DFT results

crystal	space group	functional	result
Rh4AgZn5	P4/m	r²SCAN	magnetic moment 0.0 μB per atom
Ni₂Si₃B	R3m, rhombohedral	r²SCAN	magnetic moment 0.0 μB per atom
SrAl₂O(BO₃)₂	R32, rhombohedral	HSE06	magnetic moment 0.0 μB per atom
Ba2CuTaO6	Fm-3m	r²SCAN	largest atomic moment 0.98 μB; magnetisation 0.00 T; lead of parallel spins over the best other order -112 meV per magnetic atom